First-principles data

r2SCAN+rVV10 run on orthorhombic yttrium tin antimonide Y2SnSb (Cmcm, no. 63), 119Sn Mössbauer spectroscopy finished: isomer shift against CaSnO3 or SnO2 (Sn) = 1.91 mm/s, quadrupole splitting (Sn) = 1.38 mm/s, field gradient Vzz (Sn) = -16.0 ×10²¹ V/m², field gradient's asymmetry (Sn) = 0.52
r2SCAN+rVV10 run on La4SnAsTe2 (P2/m), 119Sn Mössbauer spectrum finished: isomer shift against CaSnO3 or SnO2 (Sn) = 1.99 mm/s, quadrupole splitting (Sn) = -0.14 mm/s, field gradient Vzz (Sn) = 1.69 ×10²¹ V/m², field gradient's asymmetry (Sn) = 0.24
DFT (r2SCAN) run on orthorhombic AgIn4Sn intermetallic (Fddd, no. 70), 119Sn Mössbauer spectroscopy finished: isomer shift against CaSnO3 or SnO2 (Sn) = 2.69 mm/s, quadrupole splitting (Sn) = 0.38 mm/s, field gradient Vzz (Sn) = -4.38 ×10²¹ V/m², field gradient's asymmetry (Sn) = 0.49
DFT (r2SCAN) run on rhombohedral SnNb3(PO4)6 (R3, no. 146), 119Sn Mössbauer spectroscopy finished: isomer shift against CaSnO3 or SnO2 (Sn) = -0.38 mm/s, quadrupole splitting (Sn) = -0.06 mm/s, field gradient Vzz (Sn) = 0.76 ×10²¹ V/m², field gradient's asymmetry (Sn) = 0.00
DFT (r2SCAN) run on Mg2Pd2Sn (Immm), 119Sn Mössbauer spectrum finished: isomer shift against CaSnO3 or SnO2 (Sn) = 1.84 mm/s, quadrupole splitting (Sn) = -2.04 mm/s, field gradient Vzz (Sn) = 22.6 ×10²¹ V/m², field gradient's asymmetry (Sn) = 0.75
DFT (r2SCAN) run on hexagonal dysprosium copper tin selenide Dy3CuSnSe7 (P6_3, no. 173), 119Sn Mössbauer spectroscopy finished: isomer shift against CaSnO3 or SnO2 (Sn) = 1.65 mm/s, quadrupole splitting (Sn) = 0.17 mm/s, field gradient Vzz (Sn) = -2.06 ×10²¹ V/m², field gradient's asymmetry (Sn) = 0.00
DFT (r2SCAN) run on hexagonal Sc3Cu4Sn2 intermetallic (P-62m, no. 189), 119Sn Mössbauer spectroscopy finished: isomer shift against CaSnO3 or SnO2 (Sn) = 1.79 mm/s, quadrupole splitting (Sn) = 1.11 mm/s, field gradient Vzz (Sn) = -13.4 ×10²¹ V/m², field gradient's asymmetry (Sn) = 0.00
DFT (r2SCAN) run on Li3Pu3SnS8 (R-3m), 119Sn Mössbauer spectrum finished: isomer shift against CaSnO3 or SnO2 (Sn) = 1.30 mm/s, quadrupole splitting (Sn) = 0.13 mm/s, field gradient Vzz (Sn) = -1.61 ×10²¹ V/m², field gradient's asymmetry (Sn) = 0.00
r2SCAN+rVV10 run on tetragonal lanthanum tin selenide LaSnSe (P4/nmm, no. 129), 119Sn Mössbauer spectroscopy finished: isomer shift against CaSnO3 or SnO2 (Sn) = 2.15 mm/s, quadrupole splitting (Sn) = 1.77 mm/s, field gradient Vzz (Sn) = -21.4 ×10²¹ V/m², field gradient's asymmetry (Sn) = 0.00
r2SCAN+rVV10 run on trigonal cerium tin chloride CeSnCl6 (P-31c, no. 163), 119Sn Mössbauer spectroscopy finished: isomer shift against CaSnO3 or SnO2 (Sn) = 4.06 mm/s, quadrupole splitting (Sn) = 0.03 mm/s, field gradient Vzz (Sn) = -0.34 ×10²¹ V/m², field gradient's asymmetry (Sn) = 0.00
r2SCAN+rVV10 run on triclinic SrAg2SnSe3S (P1, no. 1), 119Sn Mössbauer spectroscopy finished: isomer shift against CaSnO3 or SnO2 (Sn) = 1.55 mm/s, quadrupole splitting (Sn) = 0.13 mm/s, field gradient Vzz (Sn) = -1.45 ×10²¹ V/m², field gradient's asymmetry (Sn) = 0.85
r2SCAN+rVV10 run on monoclinic potassium tin sulfide K2Sn2S5 (C2/c, no. 15), 119Sn Mössbauer spectroscopy finished: isomer shift against CaSnO3 or SnO2 (Sn) = 1.23 mm/s, quadrupole splitting (Sn) = 0.49 mm/s, field gradient Vzz (Sn) = -5.72 ×10²¹ V/m², field gradient's asymmetry (Sn) = 0.46
DFT (r2SCAN) run on tetragonal Ba2SrSn2 intermetallic (P4/mbm, no. 127), 119Sn Mössbauer spectroscopy finished: isomer shift against CaSnO3 or SnO2 (Sn) = 2.00 mm/s, quadrupole splitting (Sn) = -0.91 mm/s, field gradient Vzz (Sn) = 10.3 ×10²¹ V/m², field gradient's asymmetry (Sn) = 0.60
r2SCAN+rVV10 run on stannite-type Cu2CdSnTe4, 119Sn Mössbauer spectroscopy finished: isomer shift against CaSnO3 or SnO2 (Sn) = 2.06 mm/s, quadrupole splitting (Sn) = 0.09 mm/s, field gradient Vzz (Sn) = -1.04 ×10²¹ V/m², field gradient's asymmetry (Sn) = 0.00
DFT (r2SCAN) run on orthorhombic Ba2AlSn2 intermetallic (Ibam, no. 72), 119Sn Mössbauer spectroscopy finished: isomer shift against CaSnO3 or SnO2 (Sn) = 2.06 mm/s, quadrupole splitting (Sn) = -0.45 mm/s, field gradient Vzz (Sn) = 5.21 ×10²¹ V/m², field gradient's asymmetry (Sn) = 0.51
DFT (r2SCAN) run on monoclinic barium platinum tin silicide Ba2Pt6SnSi (C2/m, no. 12), 119Sn Mössbauer spectroscopy finished: isomer shift against CaSnO3 or SnO2 (Sn) = 1.50 mm/s, quadrupole splitting (Sn) = 1.26 mm/s, field gradient Vzz (Sn) = -15.1 ×10²¹ V/m², field gradient's asymmetry (Sn) = 0.23
r2SCAN+rVV10 run on monoclinic AlSnBrCl4 (C2/m, no. 12), 119Sn Mössbauer spectroscopy finished: isomer shift against CaSnO3 or SnO2 (Sn) = 4.08 mm/s, quadrupole splitting (Sn) = 1.21 mm/s, field gradient Vzz (Sn) = -13.2 ×10²¹ V/m², field gradient's asymmetry (Sn) = 0.81
DFT (r2SCAN) run on CaMgSnO4 (Imma), 119Sn Mössbauer spectrum finished: isomer shift against CaSnO3 or SnO2 (Sn) = 0.22 mm/s, quadrupole splitting (Sn) = 1.11 mm/s, field gradient Vzz (Sn) = -12.5 ×10²¹ V/m², field gradient's asymmetry (Sn) = 0.64
DFT (r2SCAN) run on monoclinic Sc6SnGe2S3 (C2/m, no. 12), 119Sn Mössbauer spectroscopy finished: isomer shift against CaSnO3 or SnO2 (Sn) = 2.04 mm/s, quadrupole splitting (Sn) = 1.24 mm/s, field gradient Vzz (Sn) = -13.2 ×10²¹ V/m², field gradient's asymmetry (Sn) = 0.91
r2SCAN+rVV10 run on monoclinic Cs2SnSe2S (C2/m, no. 12), 119Sn Mössbauer spectroscopy finished: isomer shift against CaSnO3 or SnO2 (Sn) = 1.43 mm/s, quadrupole splitting (Sn) = 1.20 mm/s, field gradient Vzz (Sn) = -12.9 ×10²¹ V/m², field gradient's asymmetry (Sn) = 0.90
r2SCAN+rVV10 run on triclinic yttrium indium tin chloride YInSn2Cl8 (P-1, no. 2), 119Sn Mössbauer spectroscopy finished: isomer shift against CaSnO3 or SnO2 (Sn) = 3.96 mm/s, quadrupole splitting (Sn) = 1.17 mm/s, field gradient Vzz (Sn) = -14.1 ×10²¹ V/m², field gradient's asymmetry (Sn) = 0.19
DFT (r2SCAN) run on cubic RhIrZnSn intermetallic (F-43m, no. 216), 119Sn Mössbauer spectroscopy finished: isomer shift against CaSnO3 or SnO2 (Sn) = 1.09 mm/s, quadrupole splitting (Sn) = 0.00 mm/s
r2SCAN+rVV10 run on KSnVSe4 (Pm), 119Sn Mössbauer spectrum finished: isomer shift against CaSnO3 or SnO2 (Sn) = 1.55 mm/s, quadrupole splitting (Sn) = -0.18 mm/s, field gradient Vzz (Sn) = 2.16 ×10²¹ V/m², field gradient's asymmetry (Sn) = 0.20
r2SCAN+rVV10 run on monoclinic Ba2SnAsP (P2_1/m, no. 11), 119Sn Mössbauer spectroscopy finished: isomer shift against CaSnO3 or SnO2 (Sn) = 2.30 mm/s, quadrupole splitting (Sn) = 1.26 mm/s, field gradient Vzz (Sn) = -14.8 ×10²¹ V/m², field gradient's asymmetry (Sn) = 0.40
DFT (r2SCAN) run on tetragonal Mn3Pt12Sn intermetallic (P4/mmm, no. 123), 119Sn Mössbauer spectroscopy finished: isomer shift against CaSnO3 or SnO2 (Sn) = 1.40 mm/s, quadrupole splitting (Sn) = -0.15 mm/s, field gradient Vzz (Sn) = 1.76 ×10²¹ V/m², field gradient's asymmetry (Sn) = 0.00
DFT (r2SCAN) run on Li4Cd2Sn (R-3m), 119Sn Mössbauer spectrum finished: isomer shift against CaSnO3 or SnO2 (Sn) = 1.84 mm/s, quadrupole splitting (Sn) = -0.37 mm/s, field gradient Vzz (Sn) = 4.46 ×10²¹ V/m², field gradient's asymmetry (Sn) = 0.00
r2SCAN+rVV10 run on ZrSn2F8 (C2/m), 119Sn Mössbauer spectrum finished: isomer shift against CaSnO3 or SnO2 (Sn) = 4.31 mm/s, quadrupole splitting (Sn) = 1.36 mm/s, field gradient Vzz (Sn) = -15.8 ×10²¹ V/m², field gradient's asymmetry (Sn) = 0.49
r2SCAN+rVV10 run on tetragonal strontium tin antimonide SrSnSb (P4/nmm, no. 129), 119Sn Mössbauer spectroscopy finished: isomer shift against CaSnO3 or SnO2 (Sn) = 2.50 mm/s, quadrupole splitting (Sn) = 1.53 mm/s, field gradient Vzz (Sn) = -18.5 ×10²¹ V/m², field gradient's asymmetry (Sn) = 0.00
DFT (r2SCAN) run on tetragonal SrGa4Sn4 intermetallic (P4_2/nmc, no. 137), 119Sn Mössbauer spectroscopy finished: isomer shift against CaSnO3 or SnO2 (Sn) = 2.64 mm/s, quadrupole splitting (Sn) = 0.59 mm/s, field gradient Vzz (Sn) = -6.84 ×10²¹ V/m², field gradient's asymmetry (Sn) = 0.50
DFT (r2SCAN) run on Li2SnP6O18 (P1), 119Sn Mössbauer spectrum finished: isomer shift against CaSnO3 or SnO2 (Sn) = -0.34 mm/s, quadrupole splitting (Sn) = 0.39 mm/s, field gradient Vzz (Sn) = -4.68 ×10²¹ V/m², field gradient's asymmetry (Sn) = 0.07
r2SCAN+rVV10 run on Ag2CuSnSe3S (Cm), 119Sn Mössbauer spectrum finished: isomer shift against CaSnO3 or SnO2 (Sn) = 1.75 mm/s, quadrupole splitting (Sn) = 0.08 mm/s, field gradient Vzz (Sn) = -0.90 ×10²¹ V/m², field gradient's asymmetry (Sn) = 0.86
DFT (r2SCAN) run on trigonal LiPd2Sn2 intermetallic (P-3m1, no. 164), 119Sn Mössbauer spectroscopy finished: isomer shift against CaSnO3 or SnO2 (Sn) = 1.79 mm/s, quadrupole splitting (Sn) = 1.12 mm/s, field gradient Vzz (Sn) = -13.5 ×10²¹ V/m², field gradient's asymmetry (Sn) = 0.00